First-principles data

According to r2SCAN+U, Mg1 O4 Ti2 (space group P1) has an energy above hull of 32 meV/atom and a density of 3.92 g/cm³. When Mg1 O4 Ti2 (spinel, Fd-3m) is measured, the density is 4.05 g/cm³ (pycnometry).
At the r2SCAN+rVV10 level, C$_9$H$_{19}$ClN$_2$O$_2$S$_2$Si (space group Pc) shows a hole mass (along c) of 2.0 m_e and a hole mass (along b) of 11 m_e.